{"formula": "an O vacancy with added S near the interface of amorphous Al2O3 on amorphous InGaZnO4", "case": "6.4 Å into the amorphous InGaZnO4 from interface 1", "xc": "r²SCAN", "remark": "one site in one model; shallow levels aren't counted; its depth differs with its charge", "stable charge with the Fermi level at the VBM of amorphous InGaZnO4 [e]": 2, "stable charge with the Fermi level at the CBM of amorphous InGaZnO4 [e]": 0.00}
{"formula": "N on O's site near the interface of amorphous SiO2 on amorphous InGaZnO4 (model 2)", "case": "6.4 Å into the amorphous InGaZnO4 from interface 1", "xc": "HISS", "remark": "one site in one model; shallow levels aren't counted; includes a wider rearrangement of the stack", "stable charge with the Fermi level at the VBM of amorphous InGaZnO4 [e]": 4, "stable charge with the Fermi level at the CBM of amorphous InGaZnO4 [e]": -1}
{"formula": "interstitial O near the a-HfO2/a-InGaZnO4 interface", "case": "host a-InGaZnO4, depth from interface 1: 1.4 Å, bonded neighbors: 1 O at q = +2, 1 Ga and 3 Zn at q = -2", "xc": "HSE06", "remark": "one site in one model; shallow levels aren't counted; includes a wider rearrangement of the stack; the defect moves or rebonds away from this site", "stable charge with the Fermi level at the VBM of amorphous InGaZnO4 [e]": 2, "stable charge with the Fermi level at the CBM of amorphous InGaZnO4 [e]": -2}